* Mg₅ZnTe₆ (#162), -1% uniaxial strain along [0001]: r2SCAN+rVV10 energy relative to the unstrained cell 0.726 meV/atom, uniaxial stress, positive in tension -0.905 GPa
* In₅N₂As₃ (#160), at 3 GPa: vdW-DF3-opt1 density of states within about 0.2 eV of the Fermi level 0.105 states/eV per atom
* MgVPd₂ (#123): GGA-PBEsol (remark: doubtful) mean Fermi velocity 3.565 10⁵ m/s
* ordered Cs₀.₅Na₀.₅H (#160): GGA-PBEsol (remark: doubtful) hole mass (harmonic mean over directions) 0.786 m_e
* Al₂SiS (#122): r2SCAN meta-GGA mean electron mass 0.34 m_e
* ZrWVN₂ (#9): vdW-DF-cx density of states within about 0.2 eV of the Fermi level 0.499 states/eV per atom
* Al2SSe2 (Cc), +2% biaxial strain in the (010) plane: DD-r2SCANH theoretical smallest direct gap 4.336 eV
* ordered Ge₀.₂Si₀.₈C (#119), on the lattice of SnSi4C5: HSE06 hybrid DFT theoretical band gap 2.24 eV
* ScIn3Ga2N6 (P3m1): r2SCAN meta-GGA theoretical smallest direct gap 1.041 eV
* Pb₂GeSSe₅ (#156): r2SCAN-L (remark: doubtful: it includes the strain energy of another functional's geometry) energy of formation -0.07 eV/atom
* Ni₂AuPb (#123): r2SCAN meta-GGA lowest optical phonon at the zone centre (negative if imaginary) 37.38 cm⁻¹
* Ti₃Pt₃Sn₂Si (#156): r2SCAN meta-GGA mean electron mass 0.63 m_e
* Zr4GaSi (I422): WC density of states within about 0.2 eV of the Fermi level 0.745 states/eV per atom
* ZnAlBO₄ (#82): r2SCAN+D4 (remark: without LO-TO splitting) top optical phonon 941 cm-1
* CaSc₂TiO₆ (#146): r2SCAN+D3(BJ)-ATM mean electronic relative permittivity 4.494, long-wavelength refractive index (mean over directions) 2.120, birefringence (extraordinary less ordinary index) -0.075
* Na₂LiAg₃C₆ (#155): DFT-LDA energy of formation 0.67 eV/atom